Calculated properties

Li₈PtO₆ (R-3) by PET-MAD-S 1.6 (machine-learned potential) → mean lattice thermal conductivity at 300 K 4.471 W/(m K), lattice thermal conductivity across the c axis at 300 K 4.170 W/(m K), lattice thermal conductivity along the c axis at 300 K 5.072 W/(m K), mean lattice thermal conductivity at 300 K with a single isotope of each element 4.489 W/(m K)